Simulation summary

| Compound | Symmetry | System | Method | Remark | Result |
|---|---|---|---|---|---|
| zinc-blende BN | - | arsenic substituting for nitrogen, 1-in-27 replacement | GGA-PBEsol | - | lattice constant a 3.659 Å; mean distance from the doped site to its 4 nearest neighbours 1.827 Å; change in volume per atom 4.354 % |
| Hf3VSe8 | C2/m | sheet, 1 layer | PBE+D3(BJ) | doubtful | mean distance to the nearest neighbour 2.594 Å; height between the outermost atoms 3.286 Å; lattice constant a 7.245 Å |
| ordered Sn0.375Ge0.625 | P3m1 | neutral tin-site vacancy (site 1 of 3), periodic cell with 32 atoms | r2SCAN+rVV10 | doubtful | net spin moment of the cell 0.269 μB; largest spin moment on one atom 0.031 μB |
| Sr3ZrTiRuO9 | P3m1 | lanthanum substituting for strontium (site 2 of 3), dopant: La, 16.7% | HSEsol | - | net spin moment of the cell 3 μB; largest spin moment on one atom 0.935 μB |
| ordered TiNCl0.75Br0.25 | Fmm2 | - | r2SCAN+D3(BJ)-ATM | - | computed smallest direct gap 0.891 eV |
| TaNbC2 | P4/mmm | neutral Nb vacancy, 32-atom cell | LDA | - | mean outward shift of the defect site's first shell of neighbours 0.009 Å; largest shift of a host atom 0.065 Å |
| (100) ordered PbSe0.6Te0.4 surface | C2/m | slab thickness = 19.1 Å | vdW-DF | - | computed band gap 0.85 eV |
| PtPdSe2S2 | Pc | sheet, 1 layer | HSE06@PBE | - | ionization energy 5.97 eV |
| InAlO3 | P63/mmc | - | HSE06@PBE | - | computed smallest direct gap 4.331 eV |
| Na3LiS4 | P-6m2 | (11-20) surface, 10.8 Å film | HSE06@PBE | - | computed band gap 2.20 eV |
| TiSSe | P3m1 | - | PBE+D3(BJ) | - | volume 19.3 Å³ per atom |
| (11-20) ordered In0.2Ga0.4Al0.4P surface | R3m | slab thickness = 3.9 Å | PET-OMat-S+D3(BJ) (machine-learned potential) | - | surface energy 0.83 J/m² |